Compound  Case  Method  Remark  Pseudocubic lattice parameter, shortest axis [Å]  Median of the three pseudocubic lattice parameters [Å]  Longest pseudocubic lattice constant [Å]
antipolar orthorhombic (Pbca) Hf0.5Zr0.5O2 with In on 6.25% of the cation sites and Ta on 6.25% of the cation sites  stress-free, one quasi-random Hf14Zr14In2Ta2O64 cell  DFT-LDA  not checked against measurements  4.964  5.016  5.189